DFT results

With r2SCAN-D4/SMD//B3LYP-D4, we obtain for the aqueous cleavage of the Ge-Ge bond of Ge(GeH3)(OH)2-GeH3 (a cluster model of germanium) by two HF (extra explicit H2O: 3, etchant: 1 mol/L, preassociated, mechanism: associative) (remark: this method missed its lab check; the change with temperature is unreliable; a lower path may exist; ωB97M-V's barriers for Ge and SiGe are far above those from measured etch rates) a log10 of the Eyring rate per bond in s⁻¹ (80 °C, 1 mol/L of preassociated etchant) of -8.7. With PBE0-D3(BJ)/SMD//B3LYP-D4, we obtain for the aqueous cleavage of the Si-O bond of SiF3-OSO2OH (a cluster model of SiO2 in sulfuric acid) by F⁻ (3 added explicit waters, c(etchant) = 1 mol/L, along the associative path) (remark: this method missed its lab check; the change with temperature is unreliable) a log10 of the Eyring rate per bond in s⁻¹ (80 °C, 1 mol/L of etchant) of 9.4. With r2SCAN-D4/SMD//B3LYP-D4, we obtain for the aqueous-phase H₂O₂ oxidation of the Si(OH)₃-SiH₃ cluster model of Si at its Si-Si bond (extra explicit H2O: 6, etchant: 1 mol/L, reaction type: multistep oxidation) (remark: this method missed its lab check; the change with temperature is unreliable) a log10 of the Eyring rate per bond in s⁻¹ (80 °C, 1 mol/L of etchant) of 3.1. Calculations on the aqueous oxidation of the Si-Si bond of SiF-Si across the dimer of a nine-atom cage cut from Si(100) and capped with H (a cluster model of silicon) by H2O2 (extra explicit H2O: 3, etchant: 1 mol/L, reaction type: multistep oxidation) with ωB97M-V/C-PCM//B3LYP-D4 (remark: this method missed its lab check; the change with temperature is unreliable) yield a log10 of the Eyring rate per bond in s⁻¹ (80 °C, 1 mol/L of etchant) of -3.1.